First-principles data

rVV10 run on monoclinic V2Sn3S10 [C2/m, #12] finished: bulk modulus K = 39 GPa